SevenNet-0 (machine-learned potential) run on ScBN2 (space group R-3m) finished: formation energy = -0.35 eV per atom
r2SCAN+D3(BJ)-ATM run on Sc3InN4 (space group R-3m) (remark: doubtful: it includes the strain energy of another functional's geometry) finished: formation energy = -1.67 eV per atom
DFT (PBEsol) run on PbH4 (space group Cmcm) finished: formation energy = 0.15 eV per atom
DFT-LDA run on Ge2BiInS5 (space group P3m1) (remark: doubtful: it includes the strain energy of another functional's geometry) finished: formation energy = -0.42 eV per atom
PET-OMat-S (machine-learned potential) run on Ge5SiN8 (space group I-4) finished: formation energy = -0.21 eV per atom
SevenNet-l3i5 (machine-learned potential) run on thulium nickel borocarbide (space group I4/mmm) finished: formation energy = -0.56 eV per atom
PET-OMat-S (machine-learned potential) run on Pb4SSeTe2 (space group Fmmm) finished: formation energy = -0.47 eV per atom
LAK run on Sr2AlNbO6 (space group P4/mmm) (remark: doubtful: it includes the strain energy of another functional's geometry) finished: formation energy = -3.21 eV per atom
DFT (PBEsol) run on PtGa4 (space group Ccce) finished: formation energy = -0.31 eV per atom
r2SCAN meta-GGA run on Ni2MnFe (space group P4/mmm) (remark: doubtful: it includes the strain energy of another functional's geometry) finished: formation energy = -0.14 eV per atom
r2SCAN meta-GGA run on MgGe3O7 (space group C2) finished: formation energy = -2.04 eV per atom
DFT (PBE) run on HfNbCN (space group P3m1) finished: formation energy = -1.07 eV per atom